Calculated properties

Compound	Space group	Case	Functional	Remark	Result
B20 RuSi	-	Cl_Si center, using elemental reference phases for the atomic chemical potentials	rev-vdW-DF2 with HSE06 band edges	an unsure finite-size correction; not checked against measurements	E_form (E_F at midgap) 3.77 eV; q minimizing the formation energy E_f(q) at E_F = E_g/2 above the VBM 1 e
the reaction HCOOH* → HCO* + OH* on Ru(0001) precovered with 9.8 CO per nm²	-	1.02 nm² cell	RPBE//rev-vdW-DF2	not checked against measurements	ΔE of reaction with adsorbates at infinite separation 0.55 eV
gas-phase dissociative ionization e⁻ + SnMe(CF3) → Sn(CF3)⁺ + CH3 + 2 e⁻	-	-	CCSD(T)//ωB97X-D3(BJ)	not checked against measurements	E_th (thermochemical, 0 K) 10.15 eV
Rh(NH2)(OAc)⁺ + OAc + 2e⁻ channel in electron ionization of gas-phase Rh(NH2)(OAc)2	-	-	PBE0-D3(BJ)//ωB97X-D3(BJ)	not checked against measurements	E_th (thermochemical, 0 K) 10.85 eV
beta-N4Si3	P63/m	Sb_N center, charge -2, on the N site with 3 Si at 1.73 to 1.74 Å, atom: N with 2 Si at 1.65 to 1.66 Å, 2.7 Å from the defect	HSE06 ΔSCF on r2SCAN geometries	such values missed their lab check	N 1s binding energy shift with respect to the corresponding site in the pristine bulk -3.34 eV; ΔE_B(N 1s) relative to the perfect-crystal N site average -3.24 eV
rutile TiO2 with 1 Si for Ti in 8 formula units	-	(101) film clamped to the lattice of RuO2, space group P-1, the ideal rutile cell's axes	DFT (PBEsol)	the same calculation in PBEsol on the r2SCAN+rVV10 structure missed its lab check	ε_∞,aa 6.77; high-frequency relative permittivity ε_∞ in the b direction 6.60; high-frequency dielectric constant along c 8.00
the gas-phase protolysis TiCl4 + (CH3)2NNH2 → Ti(CH3N(CH3)NH)Cl3 + HCl	-	-	ωB97X-D3(BJ)	-	length of the reacting Ti–Cl bond in the first reactant 2.16 Å; Ti-Cl Mayer BO (reacting bond, reactant 1) 1.20; first reactant's Hirshfeld charge on titanium 0.42 e; reacting H-N bond distance in reactant 2 1.01 Å; H-N Mayer BO (reacting bond, reactant 2) 0.99
hafnium cobalt arsenide (HfCoAs)	Pnma	after r2SCAN structural relaxation, unit cell with b < a < c	hybrid DFT (HSE06)	its Fermi surface is small, so slight doping could change this greatly	G/A (ballistic) across (001) 0.0258 ×10¹⁵ S/m²; G/A (ballistic) across (100) 0.0244 ×10¹⁵ S/m²; G/A (ballistic) across (010) 0.0414 ×10¹⁵ S/m²; G/A (ballistic) across (110) 0.0381 ×10¹⁵ S/m²; G/A (ballistic) across (101) 0.0275 ×10¹⁵ S/m²; G/A (ballistic) across (011) 0.0389 ×10¹⁵ S/m²